First-principles data

HSE06 gives a Sr3HfTi2O9(01-11) slab (P-3m1) (outermost layer Sr3O3, subsurface HfTi2O6, from the bulk band edges) a CBM depth below vacuum of 1.0 eV. r2SCAN+rVV10 gives a Ca5Se4S(001) slab (Immm) (outermost layer half a layer of CaS, subsurface CaSe, from the bulk band edges) a CBM depth below vacuum of 2.2 eV. r2SCAN gives a B1 aluminum nitride(100) slab (outermost layer AlN, subsurface AlN, from the bulk band edges) a CBM depth below vacuum of -0.7 eV. Measurements on AlN (phase not stated) find an electron affinity of 1.9 eV (clean surface, approximate). HSE06 gives a beta-silver tetraiodomercurate(102) slab (outermost layer I, subsurface Ag2HgI2, from the bulk band edges) a CBM depth below vacuum of 4.4 eV. r2SCAN gives the (001) surface of B-Ta2O5 (C2/c) (ending in O over O, from the bulk band edges) a CBM depth below vacuum of 4.6 eV. In the lab, Ta2O5 (phase not stated) shows an electron affinity of 3.3 eV. r2SCAN predicts that a SrCuV2O7(101) slab (Pnma) (outermost layer 2 O, subsurface Cu (out of CuV), V (out of CuV), 2 O and 2 O, from the bulk band edges) has a CBM depth below vacuum of 6.3 eV. HSE06 gives the (100) surface of VO(AsO4) (Pnma) (ending in O over O2As, from the bulk band edges) a CBM depth below vacuum of 6.5 eV. r2SCAN+rVV10 predicts that a C4H14MnN8O6(121) slab (P-1) (outermost layer H, subsurface H, O, H and CHNO2, from the bulk band edges) has a CBM depth below vacuum of 3.8 eV. HSE06 predicts that a (100) slab of strontium orthostannate (Sr2SnO4) (P42/ncm) (outermost layer half a layer of O, subsurface O, from the bulk band edges) has a CBM depth below vacuum of 2.5 eV. HSE06 predicts that the (10-14) surface of CdZnSeS (R3m) (ending in Cd over S, from the bulk band edges) has a CBM depth below vacuum of 3.6 eV. HSE06 gives a hexagonal boron nitride(0001) slab (outermost layer BN, subsurface BN, from the bulk band edges) a CBM depth below vacuum of 1.1 eV. Measurements on BN (cubic, F-43m) find an electron affinity of -0.3 eV. HSE06 gives a Ba3MoO6(11-1) slab (C2/m) (outermost layer O, subsurface BaMoO2, from the bulk band edges) a CBM depth below vacuum of 2.4 eV.